DFT results

V_O containing one H in amorphous In_2Ga_3Zn_1O_x by HISS (remark: a learned potential made the glass; not checked against measurements; in r2SCAN it would probably ionise first at some sites) => SD over sites of the lowest one-hop barrier from H on a metal to a hydroxyl, charge state +1 0.37 eV, std. dev. of the lowest single-hop energy barrier over sites, H migration among metal sites, charge state +1 0.62 eV